Calculated properties

rev-vdW-DF2 gives COOH adsorbed on Mo(321) precovered with 1.8 acac per nm² (1.67 nm² cell, acac: acetylacetonate) (remark: the layer has a lower arrangement that the search missed) a nearest surface Mo distance from adsorbate O of 2.15 Å, a nearest surface Mo distance from adsorbate C of 2.12 Å, a longest oxygen-carbon bond length in the adsorbate of 1.36 Å and an oxygen–hydrogen bond length in the adsorbate of 0.98 Å.